{"formula": "adsorbed Rh(acac)3 → adsorbed Rh(CH3C(O)CHC(CH2)O)(acac)2 + adsorbed H on Rh(211) pre-covered by H at 10.1 nm⁻²", "case": "1.78 nm² cell, acac: acetylacetonate", "xc": "harmonic transition-state theory on RPBE//rev-vdW-DF2", "remark": "may be too fast, as any rise to the separated fragments isn't counted; the reactant is unbound in this method, so this means little", "log10 of the forward rate constant in s⁻¹ at 200 °C": 5.5, "log10 of the forward rate constant in s⁻¹ at 300 °C": 6.8, "log10 of the forward rate constant in s⁻¹ at 400 °C": 7.7}
{"formula": "dissociation of adsorbed Ir(CH2CHCHCH) into Ir* and CH2CHCHCH* on Ir(100)", "xc": "harmonic transition-state theory on optB88-vdW//rev-vdW-DF2", "remark": "the same calculation in rev-vdW-DF2 missed its lab check on barriers", "log10 of the forward rate constant in s⁻¹ at 200 °C": 5.7, "log10 of the forward rate constant in s⁻¹ at 300 °C": 7.0, "log10 of the forward rate constant in s⁻¹ at 400 °C": 7.9, "log10 of the reverse rate coefficient in s⁻¹ per surface site at 300 °C, for unit coverages of the reacting species": 5.2}
{"formula": "the reaction Ru(C6H6)(tmm)* → Ru(tmm)* + C6H6* on Ru(0001) precovered with 3.1 tmm per nm²", "case": "1.59 nm² cell, tmm: trimethylenemethane", "xc": "harmonic transition-state theory on RPBE//rev-vdW-DF2", "remark": "no saddle, and the path may rise further; may be too fast, as any rise to the separated fragments isn't counted; the reactant is unbound in this method, so this means little", "log10 of the forward rate constant in s⁻¹ at 200 °C": -53.1, "log10 of the forward rate constant in s⁻¹ at 300 °C": -41.9, "log10 of the forward rate constant in s⁻¹ at 400 °C": -34.0}
{"formula": "the reaction HCO* → CO* + H* on Al-terminated NiAl(100)", "xc": "harmonic transition-state theory on RPBE//rev-vdW-DF2", "log10 of the forward rate constant in s⁻¹ at 200 °C": -6.3, "log10 of the forward rate constant in s⁻¹ at 300 °C": -2.8, "log10 of the forward rate constant in s⁻¹ at 400 °C": -0.4, "log10 of the reverse rate coefficient in s⁻¹ per surface site at 300 °C, for unit coverages of the reacting species": 1.7}